Simulation summary

At the r2SCAN level, vacancy-assisted diffusion of substitutional F on O sites in monoclinic hafnium(IV) oxide (+3 charge state) (remark: The guest and the vacancy have formal charges of one sign, so they may repel, and be kept together only by the definition; this method missed its lab check) shows an energy barrier for diffusion within the (1 0 0) plane of 1.40 eV.

According to r2SCAN, vacancy-assisted diffusion of substitutional Re on Au sites in fcc gold has a ΔE_m for 3D migration of 1.21 eV, a highest transition state energy for dopant hopping of 1.21 eV, a Q_d of 1.59 eV, a vacancy formation energy E_f of 0.46 eV and a solute–vacancy binding energy E_b (E_b > 0 for attraction) of 0.08 eV.

At the HSE06 level, H migration by the interstitial mechanism in Al2O3 (θ-phase, charge +1) (remark: this method missed its lab check) shows an activation energy for migration along [0 1 0] of 0.35 eV.

According to HSE06, vacancy-assisted diffusion of substitutional Si on Al sites in zinc-blende aluminium arsenide (-2 charge state) (remark: this method missed its lab check) has a ΔE_m for three-dimensional migration of 2.45 eV.

At the RPA+ on HSE06's orbitals level, Ti diffusing interstitially in diamond-cubic elemental silicon (+1 charge state, unpaired electrons: 3) shows a ΔE_m for three-dimensional migration of 1.96 eV.

According to RPA+ on HSE06's orbitals, vacancy-assisted diffusion of substitutional N on O sites in zircon-type hafnium(IV) silicate (-1 charge state) (remark: At the highest saddle the closed shell isn't the lowest electronic state; this method missed its lab check) has an activation energy for migration along [0 1 0] of 4.11 eV.

According to HSE06, He migration by the interstitial mechanism in BN (P63/mmc) (hexagonal, charge 0) has a migration energy barrier E_m parallel to the (0 0 1) plane of 0.27 eV.

At the HSE06 level, Se migration by the vacancy mechanism in GaAs (zinc-blende, on As's site, paired with a vacancy of As, charge -2) (remark: this method missed its lab check) shows a ΔE_m for three-dimensional migration of 3.08 eV.

At the CCSD(T) embedded in RPA+ level, Sb diffusing interstitially in zinc-blende ZnS (+1 charge state) (remark: this method missed its lab check) shows a ΔE_m for three-dimensional migration of 0.77 eV.

According to r2SCAN, Cr diffusing interstitially in bulk 2H-tungsten(IV) sulfide (+1 charge state, unpaired electrons: 5) has a migration energy barrier E_m parallel to the (0 0 1) plane of 0.67 eV.

At the HSE06 level, vacancy-assisted diffusion of substitutional In on Sn sites in rutile tin(IV) oxide (-5 charge state) (remark: r2SCAN's barrier changed by -0.46 eV from the smaller supercell to the larger, so it may not be converged in the cell's size; The guest and the vacancy have formal charges of one sign, so they may repel, and be kept together only by the definition) shows a ΔE_m for 3D migration of 2.17 eV and a highest transition state energy for dopant hopping of 2.04 eV.

At the RPA+ on HSE06's orbitals level, Zn diffusing interstitially in 4H-carborundum (neutral) (remark: HSE06's own value at that k-point differs by 0.41 eV from that with the cell's usual sampling, so the defect's levels disperse or its state differs; this method missed its lab check) shows an energy barrier for diffusion within the (0 0 1) plane of 0.72 eV.

According to r2SCAN+rVV10 on a learned potential's paths, Cd diffusing interstitially in CdGa2SnAs4 (#121) (ion charge: 2, path: the easiest) has an activation energy for migration of 0.44 eV.

According to r2SCAN, vacancy-assisted diffusion of substitutional Sc on Zn sites in wurtzite zinc monoxide (-1 charge state) (remark: this method missed its lab check) has an energy barrier for diffusion within the (0 0 1) plane of 1.20 eV.

At the HSE06 level, Fe diffusing interstitially in monoclinic zirconium(IV) oxide (neutral, unpaired electrons: 2) (remark: this method missed its lab check) shows an energy barrier for diffusion within the (1 0 0) plane of 2.26 eV.

According to r2SCAN on a learned potential's paths, Cu diffusing interstitially in Cu3N (tricopper nitride) (#221) (ion charge: 1, path: the easiest) has an activation energy for migration of 1.00 eV.